Simulation summary

When the first transition state in the aqueous oxidation of the Si-P bond of SiH2(OH)-PH2 (a cluster model of phosphorus-doped silicon) by HO2⁻ (3 further explicit waters, etchant at 1 mol/L, multistep oxidation; at this point: Si-O forms) is calculated with B3LYP-D4/C-PCM, the Si-P distance (bond to the leaving group) is 2.269 Å, the magnitude of the imaginary frequency is 62 cm-1, the Si-O distance (forming bond) is 2.508 Å and the angle between the forming bond and the bond to the leaving group is 78 degrees.
When a substrate-free (-201) film of beta-Ga2O3 (C2/m) made up of 6 cationic layers (Miller indices referred to a 12.2 × 3.0 × 5.8 Å cell, 2×1 surface cell, 4 HF adsorbed per 45 Å² cell on each surface) is calculated with r2SCAN+rVV10 (remark: not checked against measurements), the mean bond length of F bound to 1 cation (at the surface) is 1.90 Å, the mean Bader charge of F bound to 1 cation (at the surface) is -0.77 e, the mean bond length of F bound to 2 cations (at the surface) is 1.96 Å, the mean Bader charge of F bound to 2 cations (at the surface) is -0.76 e, the mean bond length of F bound to 3 cations (at the surface) is 2.07 Å and the mean Bader charge of F bound to 3 cations (at the surface) is -0.79 e.
When the reaction [C4H9O3P]H* + MoCl5 → [C4H9O3P]MoCl4* + HCl at a full inhibitor layer of butylphosphonic acid (bound by BuPO3H2 + OH* → PC4H10O3* + H2O; 4.7 per nm²), less one molecule per cell, on amorphous Ta2O5 with 4.7 OH/nm² (A = 1.27 nm² per cell) is calculated with HSE06-D3(BJ)//r2SCAN+rVV10 (remark: not checked against measurements; from a constrained structure, not a true saddle; one patch of a glass that a learned potential made; the products lie above the transition state; the reference layer relaxed to a lower form; the slab has a lower form), the transition-state energy (relative to the separated reactants) is -0.77 eV.
When antipolar Pbca-HfO2 with 3.12% O-site vacancies that are not charge-compensated (variable-cell relaxation to zero stress, Hf32O62 supercell) is calculated with DFT (r2SCAN) (remark: not checked against measurements), the shortest edge of the pseudocubic cell is 5.005 Å, the middle edge of the pseudocubic cell is 5.044 Å and the longest edge of the pseudocubic cell is 5.230 Å.
We ran hybrid DFT (HSE06) on a threefold-coordinated Si atom with one dangling bond and three C neighbours, near the interface between SiO2 and the polar (0001) and (000-1) faces of 4H-SiC (model no. 2) (4H-SiC(0001) Si-face/SiO2, interface no. 1, 0.8 Å on the semiconductor side) (remark: one site in one model; this method missed its lab check) and found that its isotropic Si-29 hyperfine coupling of the atom with the most spin (charge state 0) is -589.7 MHz.
We ran r2SCAN+rVV10 on rock salt AlN with Sc on 25% of the cation sites (stress-free, one quasi-random Al36Sc12N48 cell) (remark: this method missed its lab check) and found that its energy relative to the wurtzite phase is 169.0 meV per formula unit.
When the gas-phase abstraction Si(CH3)3(N(CH3)2) + OH → Si(CH3)3(N(CH2)(CH3)) + H2O is calculated with ωB97M-V//ωB97X-D3(BJ), the reaction enthalpy at 298 K is -112.5 kJ/mol, the Gibbs energy of reaction at 100 °C and 1 bar is -118.3 kJ/mol, the Gibbs energy of reaction at 200 °C and 1 bar is -120.1 kJ/mol, the Gibbs energy of reaction at 300 °C and 1 bar is -121.9 kJ/mol and the Gibbs energy of reaction at 400 °C and 1 bar is -123.8 kJ/mol.
When one impact of a neutral 25 eV H atom on bare W(110) (incident along the normal, aimed at a point 0.1 Å from the highest W atom, on a line that passes 0.10 Å from W at the top and 1.48 Å from W 2.1 Å below the top, slab at 0 K, depths below the host's highest atom, negative above it) is calculated with r2SCAN molecular dynamics (remark: one trajectory, not a mean; leaves out the loss to the electrons, which may be larger), the distance from the projectile to its nearest atom (at 0.1 fs) is 2.86 Å, the distance from the projectile to its nearest atom (at 1 fs) is 2.23 Å, the distance from the projectile to its nearest atom (at 1.9 fs) is 1.60 Å, the distance from the projectile to its nearest atom (at 2.8 fs) is 0.98 Å, the distance from the projectile to its nearest atom (at 3.4 fs) is 0.81 Å and the distance from the projectile to its nearest atom (at 4.4 fs) is 1.23 Å.
When tricarbonyl(trimethylenemethane)ruthenium adsorbed on a full inhibitor layer of butanal (bound by butanal → C4H7O* + ½ H2; 3.8 per nm²) on pristine Ru(0001) (A = 1.57 nm² per cell) is calculated with transition-state theory on r2SCAN+rVV10 (remark: not checked against measurements; with estimated vibrations), the Arrhenius activation energy of molecular desorption (250 °C) is 0.50 eV, the log10 of the prefactor of molecular desorption in s⁻¹ (250 °C) is 17.6, the log10 of the rate constant of molecular desorption in s⁻¹ (150 °C) is 11.6 and the log10 of the rate constant of molecular desorption in s⁻¹ (250 °C) is 12.8.
When a Mo atom (in Cl2H2MoO2; bonded to 2 O and 2 Cl, and to O of the surface) of the adsorbed product of the step O-MoCl3(OH)* + H2O → O-MoCl2(OH)2* + HCl (earlier: MoCl5 binds at O-H and loses Cl as HCl, then H2O replaces the grafted group's Cl with OH, releasing HCl) on SiO2(101) (α-cristobalite, single SiOH: 4.9 nm⁻²) (areal coverage of 0.61 per square nanometer) is calculated with PBEsol ΔSCF on r2SCAN+rVV10 geometries (remark: not checked against measurements; the product may have lower forms; about the mean of a spin-split line; functionals disagree widely; less sure for a transition metal in a compound), the core-level Mo 3d5/2 binding-energy shift (relative to Mo bonded to 6 C in gaseous hexacarbonylmolybdenum) is 3.13 eV.
We ran hybrid DFT (HSE06) on orthorhombic tricopper germanide (r2SCAN cell and atomic positions, with b > c > a) and found that its mean Fermi velocity is 11.8 ×10⁵ m/s.
We ran DFT-PBEsol on wurtzite AlN with Li on 2.08% of the cation sites and Si on 4.17% of the cation sites (stress-free, one quasi-random Al45Si2LiN48 cell) and found that its static permittivity perpendicular to c (at fixed strain) is 8.36 and its static permittivity along c (at fixed strain) is 9.97.
We ran hybrid DFT (HSE06) on O_i near the SiO2/Si3N4 interface (2.4 Å deep in the amorphous Si3N4 measured from interface #1, number of Si bonds 2 for charge 0 e and 2 for charge -2 e) (remark: one site in one model; this method missed its lab check) and found that its transition level above valence band of amorphous Si3N4 (0/-2) is 1.92 eV, its transition level below conduction band of amorphous Si3N4 (0/-2) is 2.52 eV, its transition level above valence band of amorphous SiO2 (0/-2) is 4.34 eV and its transition level below conduction band of amorphous SiO2 (0/-2) is 3.13 eV.
When a full inhibitor layer of pentanenitrile (bound by BuCN + H* → C5H10N*) on amorphous HfO2 with 6.7 OH per nm² (1.19 nm² cell, 3.3 molecules per nm²) is calculated with r2SCAN+rVV10 (remark: one patch of a glass that a learned potential made; this layer may not form), the diameter of the widest opening once the most weakly held molecule is removed is 3.9 Å, the fraction of the surface covered by the molecules' van der Waals spheres is 0.91, the diameter of the widest opening is 2.2 Å and the mean height of the molecules' top atoms above the surface is 4.5 Å.
We ran optB88-vdW//r2SCAN+rVV10 on the reaction AcOH → C2H3O2* + H* (by C-H scission; AcOH = acetic acid) on clean TiSi2(001) with the C54 structure (A = 1.57 nm² per cell) (remark: r2SCAN+rVV10 missed its lab check on barriers; the slab has a lower form) and found that its transition-state energy (relative to the separated reactants) is -0.42 eV.
When an O atom (neighbours Ga at 1.85 Å (which has 3 O), Zn at 1.94 Å (4 O), In at 2.12 Å (6 O); 2.89 Å from the defect) at an O vacancy (charge 0; the missing O was bonded to 1 In, 1 Ga and 1 Zn; nearest metals Ga at 1.6 Å, In at 1.8 Å, Zn at 1.9 Å, Zn at 3.1 Å and Zn at 3.1 Å) in low-density amorphous structure of InGaZnO4 at 5.53 grams per cubic centimetre (broadening width 1 eV, energies corrected to reproduce the experimental peak in ZnO) is calculated with r2SCAN with half a core hole (remark: not checked against measurements; a learned potential made the glass; includes a lasting rearrangement of the glass), the peak cross-section of the O K-edge absorption (1st of 4 peaks) is 0.70 Mb, the peak cross-section of the O K-edge absorption (2nd of 4 peaks) is 1.00 Mb, the peak cross-section of the O K-edge absorption (3rd of 4 peaks) is 0.87 Mb and the peak cross-section of the O K-edge absorption (4th of 4 peaks) is 0.49 Mb.